DFT results

Sr2Cu6Ge2P3 (I4/mmm) was studied in r2SCAN meta-GGA, where its cell volume per atom equals 16.5 Å^3/atom.

Within r2SCAN meta-GGA, NbFeIr (Imma) is found to have a cell volume per atom of 14.8 Å^3/atom.

KClF6 (R-3) was studied in r2SCAN meta-GGA, where its cell volume per atom equals 14.0 Å^3/atom.

Within r²SCAN+rVV10, TbDyAg2Te4 (Cmm2) is found to have a cell volume per atom of 29.2 Å^3/atom.

ZrMoSb4 (Cm) was studied in r2SCAN meta-GGA, where its cell volume per atom equals 23.4 Å^3/atom.

Within r2SCAN meta-GGA, LaAu5Zn (I-4m2) is found to have a cell volume per atom of 19.6 Å^3/atom.

V2NiAu (P4/mmm) was studied in r2SCAN meta-GGA, where its cell volume per atom equals 13.6 Å^3/atom.

KAuNpS3 (Cmcm) was studied in r²SCAN+rVV10, where its cell volume per atom equals 24.2 Å^3/atom.

BaTiTe3 (C2221) was studied in r²SCAN+rVV10, where its cell volume per atom equals 31.8 Å^3/atom.

Ca4RhGa3 (Pmm2) was studied in r2SCAN meta-GGA, where its cell volume per atom equals 25.2 Å^3/atom.

Sc4MgIr2Cu (R-3m) was studied in r2SCAN meta-GGA, where its cell volume per atom equals 17.6 Å^3/atom.

Within r²SCAN+rVV10, Rb2CdTiS4 (Pmmn) is found to have a cell volume per atom of 29.8 Å^3/atom.

Within r2SCAN meta-GGA, V8Cr2Co (C2/m) is found to have a cell volume per atom of 12.5 Å^3/atom.

Ba3Pt2InO9 (P63/mmc) was studied in r2SCAN meta-GGA, where its cell volume per atom equals 14.5 Å^3/atom.

Ag2Zn3Al4 (P3m1) was studied in r2SCAN meta-GGA, where its cell volume per atom equals 16.0 Å^3/atom.

RbV2O4(IO3)3 (Ima2) was studied in r2SCAN meta-GGA, where its cell volume per atom equals 15.3 Å^3/atom.